Simulation summary

[Ni(HO$_{2}$)(OH)(H$_{2}$O)$_{4}$] (solvent: water), octahedral, triplet, ligand bound by 1 O, protonated at O; ligand, in any protonation state: peroxide by B3LYP-D4/C-PCM with 12 explicit outer waters -> mean length of the bonds between Ni and ligand O 2.077 angstrom, mean Ni–OH bond distance 2.050 angstrom, Ni–water bond distance (avg.) 2.129 angstrom, number of hydrogen bonds donated to outer-sphere water molecules 9, H-bond count with outer waters (solute as acceptor) 7
[Ni(NO$_{3}$)$_{2}$(H$_{2}$O)$_{4}$] (solvent: water), octahedral, triplet, ligand bound by 2 O; ligand, in any protonation state: nitrate by B3LYP-D4/C-PCM with 12 explicit outer waters -> mean length of the bonds between Ni and ligand O 2.141 angstrom, Ni–water bond distance (avg.) 2.067 angstrom, number of hydrogen bonds donated to outer-sphere water molecules 6, H-bond count with outer waters (solute as acceptor) 6